DFT results

| Crystal | Symmetry | Method | Unscreened intraband plasma energy [eV] | Unscreened plasma energy (minimum over polarisation directions) [eV] | Lowest plasmon energy [eV] | −ε′/ε″ (633 nm) | Solar absorptance at zero transmittance [%] | Daylight transmission at 10 nm thickness [%] |
|---|---|---|---|---|---|---|---|---|
| Pd2As | Amm2 | DFT-r2SCAN | 5.17 | 4.34 | 16.76 | 0.34 | 41 | 29 |
| Ca2MgPt2In3 | Cm | DFT-r2SCAN | 4.26 | 3.34 | 11.45 | 0.28 | 39 | 32 |
| Li2Au2GaGe | P-6m2 | DFT-r2SCAN | 7.00 | 6.75 | 11.13 | 0.52 | 29 | 23 |
| Sc2MgHfRh4 | R-3m | DFT-r2SCAN | 3.85 | 3.70 | 12.34 | 0.42 | 42 | 42 |